compound	space group	case	theory	remark	result
purple plague (AuAl2)	#225	freestanding 1.17-nm-diameter nanowire oriented along the [100] direction, 36 atoms per repeat, as Al24Au12, 300 K, current along the wire	RPBE on rescaled r2SCAN geometries	not checked against measurements; partly reconstructed from the ideal cut	conductance in the ballistic limit (Fermi energy shifted by -0.2 eV) 7.97 G₀; conductance in the ballistic limit (Fermi energy shifted by -0.1 eV) 8.28 G₀; conductance in the ballistic limit (Fermi energy shifted by +0.1 eV) 6.97 G₀; conductance in the ballistic limit (Fermi energy shifted by +0.2 eV) 7.05 G₀
Mo3Al	#223	freestanding 0.56-nm-diameter nanowire oriented along the [100] direction, 8 atoms per repeat, as Al2Mo6, 300 K, current along the wire	PBEsol + non-self-consistent spin-orbit coupling on rescaled r2SCAN geometries	not checked against measurements	ballistic Landauer conductance 3.79 G₀; ballistic conductance per unit area 1.21 ×10¹⁵ S/m²; ballistic conductance per unit area normalised by its bulk value 2.19; electrical conductivity normalized to the bulk value for the same constant relaxation time 2.82
tantalum carbide (TaC)	#225	freestanding 0.42-nm-diameter nanowire oriented along the [110] direction, 4 atoms per repeat, as Ta2C2, 300 K, current along the wire	PBEsol on rescaled r2SCAN geometries	not checked against measurements; gapped, so only thermal carriers conduct and the value is very unsure	ballistic Landauer conductance 0.700 G₀; ballistic conductance per unit area 0.389 ×10¹⁵ S/m²; ballistic conductance per unit area normalised by its bulk value 0.359; electrical conductivity normalized to the bulk value for the same constant relaxation time 0.136; majority-spin fraction of the ballistic conductance 100 %
Ni2Al3	#164	freestanding 0.66-nm-diameter nanowire oriented along the [2-1-10] direction, 10 atoms per repeat, as Al6Ni4, 300 K, current along the wire	RPBE on rescaled r2SCAN geometries	not checked against measurements	ballistic Landauer conductance 4.11 G₀; ballistic conductance per unit area 0.914 ×10¹⁵ S/m²; ballistic conductance per unit area normalised by its bulk value 1.59; electrical conductivity normalized to the bulk value for the same constant relaxation time 0.979
tantalum nitride (TaN)	#225	freestanding 0.99-nm-diameter nanowire oriented along the [100] direction, 32 atoms per repeat, as Ta16N16, 300 K, current along the wire	RPBE on rescaled r2SCAN geometries	not checked against measurements; functionals differ widely on its moments	ballistic Landauer conductance 9.04 G₀; ballistic conductance per unit area 0.889 ×10¹⁵ S/m²; ballistic conductance per unit area normalised by its bulk value 0.612; electrical conductivity normalized to the bulk value for the same constant relaxation time 0.323; majority-spin fraction of the ballistic conductance 54 %
diplatinum silicide (Pt2Si)	#139	freestanding 0.65-nm-diameter nanowire oriented along the [110] direction, 12 atoms per repeat, as Pt8Si4, 300 K, current along the wire	PBEsol + non-self-consistent spin-orbit coupling on rescaled r2SCAN geometries	not checked against measurements; partly reconstructed from the ideal cut; very sensitive to the Fermi level	conductance in the ballistic limit (Fermi energy shifted by -0.2 eV) 2.16 G₀; conductance in the ballistic limit (Fermi energy shifted by -0.1 eV) 1.46 G₀; conductance in the ballistic limit (Fermi energy shifted by +0.1 eV) 2.44 G₀; conductance in the ballistic limit (Fermi energy shifted by +0.2 eV) 2.94 G₀
Cu3Al	Pmmn	free-standing 0.63 nm diameter [100] nanowire, with the a axis shorter than b, 11 atoms per repeat, as Al3Cu8, 300 K, current along the wire	RPBE on rescaled r2SCAN geometries	not checked against measurements	ballistic Landauer conductance 4.58 G₀; ballistic conductance per unit area 1.07 ×10¹⁵ S/m²; ballistic conductance per unit area normalised by its bulk value 1.06; electrical conductivity normalized to the bulk value for the same constant relaxation time 0.993
TaSi2	P6222	free-standing 0.45 nm diameter [10-10] nanowire, 9 atoms per repeat, as Ta3Si6, 300 K, current along the wire	r²SCAN	not checked against measurements; partly reconstructed from the ideal cut	ballistic Landauer conductance 1.98 G₀; ballistic conductance per unit area 0.979 ×10¹⁵ S/m²; ballistic conductance per unit area normalised by its bulk value 2.75; electrical conductivity normalized to the bulk value for the same constant relaxation time 3.29
Al3Hf	#139	freestanding 1.15-nm-diameter nanowire oriented along the [100] direction, D022 structure, 24 atoms per repeat, as Al18Hf6, 300 K, current along the wire	r²SCAN	not checked against measurements; partly reconstructed from the ideal cut	conductance in the ballistic limit (Fermi energy shifted by -0.2 eV) 3.20 G₀; conductance in the ballistic limit (Fermi energy shifted by -0.1 eV) 4.01 G₀; conductance in the ballistic limit (Fermi energy shifted by +0.1 eV) 6.14 G₀; conductance in the ballistic limit (Fermi energy shifted by +0.2 eV) 4.70 G₀
osmium monosilicide (OsSi)	#221	freestanding 0.57-nm-diameter nanowire oriented along the [100] direction, 6 atoms per repeat, as Os3Si3, 300 K, current along the wire	RPBE on rescaled r2SCAN geometries	not checked against measurements; functionals differ widely on its moments; its moments gain little, and may vanish with more k-points; very sensitive to the Fermi level	ballistic Landauer conductance 3.21 G₀; ballistic conductance per unit area 0.939 ×10¹⁵ S/m²; ballistic conductance per unit area normalised by its bulk value 2.06; electrical conductivity normalized to the bulk value for the same constant relaxation time 0.807; majority-spin fraction of the ballistic conductance 64 %
NbP	I41md	free-standing 1.58 nm diameter [110] nanowire, 58 atoms per repeat, as Nb29P29, 300 K, current along the wire	PBEsol on rescaled r2SCAN geometries	not checked against measurements; partly reconstructed from the ideal cut; functionals differ widely on its moments	conductance in the ballistic limit (Fermi energy shifted by -0.2 eV) 4.70 G₀; conductance in the ballistic limit (Fermi energy shifted by -0.1 eV) 5.40 G₀; conductance in the ballistic limit (Fermi energy shifted by +0.1 eV) 4.85 G₀; conductance in the ballistic limit (Fermi energy shifted by +0.2 eV) 4.07 G₀
trimolybdenum silicide (Mo3Si)	#223	freestanding 0.78-nm-diameter nanowire oriented along the [100] direction, 16 atoms per repeat, as Mo12Si4, 300 K, current along the wire	RPBE on rescaled r2SCAN geometries	not checked against measurements	conductance in the ballistic limit (Fermi energy shifted by -0.2 eV) 7.22 G₀; conductance in the ballistic limit (Fermi energy shifted by -0.1 eV) 6.19 G₀; conductance in the ballistic limit (Fermi energy shifted by +0.1 eV) 5.47 G₀; conductance in the ballistic limit (Fermi energy shifted by +0.2 eV) 5.43 G₀
Pd2Al3	#164	freestanding 0.44-nm-diameter nanowire oriented along the [0001] direction, 5 atoms per repeat, as Al3Pd2, 300 K, current along the wire	r²SCAN	not checked against measurements; very sensitive to the Fermi level	ballistic Landauer conductance 1.15 G₀; ballistic conductance per unit area 0.577 ×10¹⁵ S/m²; ballistic conductance per unit area normalised by its bulk value 1.33; electrical conductivity normalized to the bulk value for the same constant relaxation time 0.970
Ru2Al3	I4/mmm	free-standing 1.09 nm diameter [110] nanowire, 30 atoms per repeat, as Al18Ru12, 300 K, current along the wire	r²SCAN	not checked against measurements; magnetic here, unlike the bulk, perhaps spuriously; functionals differ widely on its moments; its moments gain little, and may vanish with more k-points	conductance in the ballistic limit (Fermi energy shifted by -0.2 eV) 4.10 G₀; conductance in the ballistic limit (Fermi energy shifted by -0.1 eV) 4.89 G₀; conductance in the ballistic limit (Fermi energy shifted by +0.1 eV) 4.78 G₀; conductance in the ballistic limit (Fermi energy shifted by +0.2 eV) 5.25 G₀
PtAl2	Fm-3m	free-standing 1.14 nm diameter [110] nanowire, 25 atoms per repeat, as Al16Pt9, 300 K, current along the wire	r²SCAN	not checked against measurements	ballistic Landauer conductance 8.48 G₀; ballistic conductance per unit area 0.641 ×10¹⁵ S/m²; ballistic conductance per unit area normalised by its bulk value 0.720; electrical conductivity normalized to the bulk value for the same constant relaxation time 0.414
Cu2Al3	P-3m1	free-standing 0.48 nm diameter [10-10] nanowire, 9 atoms per repeat, as Al5Cu4, 300 K, current along the wire	RPBE on rescaled r2SCAN geometries	not checked against measurements; partly reconstructed from the ideal cut	ballistic Landauer conductance 2.00 G₀; ballistic conductance per unit area 0.810 ×10¹⁵ S/m²; ballistic conductance per unit area normalised by its bulk value 1.31; electrical conductivity normalized to the bulk value for the same constant relaxation time 1.05
copper dialuminide (CuAl2)	#140	freestanding 1.35-nm-diameter nanowire oriented along the [110] direction, 84 atoms per repeat, as Al56Cu28, 300 K, current along the wire	RPBE on rescaled r2SCAN geometries	not checked against measurements	conductance in the ballistic limit (Fermi energy shifted by +0.1 eV) 8.02 G₀; conductance in the ballistic limit (Fermi energy shifted by +0.2 eV) 6.50 G₀
cobalt aluminide (CoAl)	#221	freestanding 1.47-nm-diameter nanowire oriented along the [111] direction, 74 atoms per repeat, as Al37Co37, 300 K, current along the wire	GGA-PBEsol	not checked against measurements; functionals differ widely on its moments; the k-mesh may miscount a channel	conductance in the ballistic limit (Fermi energy shifted by -0.2 eV) 12.3 G₀; conductance in the ballistic limit (Fermi energy shifted by -0.1 eV) 8.59 G₀; conductance in the ballistic limit (Fermi energy shifted by +0.1 eV) 10.8 G₀; conductance in the ballistic limit (Fermi energy shifted by +0.2 eV) 8.96 G₀
ditantalum silicide (Ta2Si)	#140	freestanding 0.64-nm-diameter nanowire oriented along the [001] direction, 10 atoms per repeat, as Ta6Si4, 300 K, current along the wire	RPBE on rescaled r2SCAN geometries	not checked against measurements; functionals differ widely on its moments; gapped, so only thermal carriers conduct and the value is very unsure	ballistic Landauer conductance 0.0672 G₀; ballistic conductance per unit area 0.0161 ×10¹⁵ S/m²; ballistic conductance per unit area normalised by its bulk value 0.0325; electrical conductivity normalized to the bulk value for the same constant relaxation time 0.0095
OsAl	Pm-3m	free-standing 0.45 nm diameter [110] nanowire, 5 atoms per repeat, as Al3Os2, 300 K, current along the wire	PBEsol on rescaled r2SCAN geometries	not checked against measurements; partly reconstructed from the ideal cut	ballistic Landauer conductance 2.85 G₀; ballistic conductance per unit area 1.39 ×10¹⁵ S/m²; ballistic conductance per unit area normalised by its bulk value 1.02; electrical conductivity normalized to the bulk value for the same constant relaxation time 0.736; majority-spin fraction of the ballistic conductance 49 %
Os2Al3	#139	freestanding 1.5-nm-diameter nanowire oriented along the [100] direction, 40 atoms per repeat, as Al24Os16, 300 K, current along the wire	PBEsol on rescaled r2SCAN geometries	not checked against measurements; functionals differ widely on its moments; its moments gain little, and may vanish with more k-points	conductance in the ballistic limit (Fermi energy shifted by -0.2 eV) 15.2 G₀; conductance in the ballistic limit (Fermi energy shifted by -0.1 eV) 14.1 G₀; conductance in the ballistic limit (Fermi energy shifted by +0.1 eV) 13.7 G₀; conductance in the ballistic limit (Fermi energy shifted by +0.2 eV) 13.6 G₀
tantalum phosphide (TaP)	#109	freestanding 1.57-nm-diameter nanowire oriented along the [110] direction, 58 atoms per repeat, as Ta29P29, 300 K, current along the wire	PBEsol on rescaled r2SCAN geometries	not checked against measurements; partly reconstructed from the ideal cut	conductance in the ballistic limit (Fermi energy shifted by -0.2 eV) 5.69 G₀; conductance in the ballistic limit (Fermi energy shifted by -0.1 eV) 5.54 G₀; conductance in the ballistic limit (Fermi energy shifted by +0.1 eV) 5.70 G₀; conductance in the ballistic limit (Fermi energy shifted by +0.2 eV) 5.98 G₀
Nb3Al	Pm-3n	free-standing 0.46 nm diameter [110] nanowire, 7 atoms per repeat, as Al2Nb5, 300 K, current along the wire	r²SCAN	not checked against measurements; magnetic here, unlike the bulk, perhaps spuriously; gapped, so only thermal carriers conduct and the value is very unsure	ballistic Landauer conductance 0.0151 G₀; ballistic conductance per unit area 0.0070 ×10¹⁵ S/m²; ballistic conductance per unit area normalised by its bulk value 0.0069; electrical conductivity normalized to the bulk value for the same constant relaxation time 0.0033
niobium disilicide (NbSi2)	#180	freestanding 0.59-nm-diameter nanowire oriented along the [2-1-10] direction, 9 atoms per repeat, as Nb3Si6, 300 K, current along the wire	PBEsol on rescaled r2SCAN geometries	not checked against measurements; partly reconstructed from the ideal cut; functionals differ widely on its moments	conductance in the ballistic limit (Fermi energy shifted by -0.2 eV) 1.33 G₀; conductance in the ballistic limit (Fermi energy shifted by -0.1 eV) 1.98 G₀; conductance in the ballistic limit (Fermi energy shifted by +0.1 eV) 2.05 G₀; conductance in the ballistic limit (Fermi energy shifted by +0.2 eV) 1.07 G₀
tantalum arsenide (TaAs)	#109	freestanding 1.86-nm-diameter nanowire oriented along the [100] direction, 54 atoms per repeat, as Ta27As27, 300 K, current along the wire	PBEsol on rescaled r2SCAN geometries	not checked against measurements; partly reconstructed from the ideal cut	conductance in the ballistic limit (Fermi energy shifted by -0.2 eV) 8.77 G₀; conductance in the ballistic limit (Fermi energy shifted by -0.1 eV) 7.25 G₀; conductance in the ballistic limit (Fermi energy shifted by +0.1 eV) 7.68 G₀; conductance in the ballistic limit (Fermi energy shifted by +0.2 eV) 9.42 G₀
cobalt disilicide (CoSi2)	#225	freestanding 1.94-nm-diameter nanowire oriented along the [110] direction, 89 atoms per repeat, as Co30Si59, 300 K, current along the wire	r²SCAN	not checked against measurements; its moments are unsure; another spin state competes	ballistic Landauer conductance 23.3 G₀; ballistic conductance per unit area 0.610 ×10¹⁵ S/m²; ballistic conductance per unit area normalised by its bulk value 0.764; electrical conductivity normalized to the bulk value for the same constant relaxation time 0.391
titanium aluminide (TiAl)	#123	freestanding 0.56-nm-diameter nanowire oriented along the [100] direction, indices of the four-atom cell, 6 atoms per repeat, as Al3Ti3, 300 K, current along the wire	PBEsol on rescaled r2SCAN geometries	not checked against measurements; functionals differ widely on its moments	conductance in the ballistic limit (Fermi energy shifted by -0.2 eV) 2.26 G₀; conductance in the ballistic limit (Fermi energy shifted by -0.1 eV) 2.31 G₀; conductance in the ballistic limit (Fermi energy shifted by +0.1 eV) 1.48 G₀; conductance in the ballistic limit (Fermi energy shifted by +0.2 eV) 1.56 G₀